First-principles data

Task: estimate the DFT (r2SCAN) result for monoclinic Ag10Cu5Fe (No. 8) (closely spaced dopants).
Answer: shortest distance between the two Fe atoms 2.339 Å